Calculated properties

According to RPBE//rev-vdW-DF2, MoOCl4 adsorbed on Mo(321) precovered with 10.8 NH per nm² (1.11 nm² cell) (remark: the same calculation in rev-vdW-DF2 missed its lab check on clean surfaces; the layer rearranges into a higher form than its reference, and a lower one may exist; a pose with a barely broken bond is lower; an adsorbed state may be short-lived) has an adsorption energy E_ads (negative = bound) of -1.64 eV.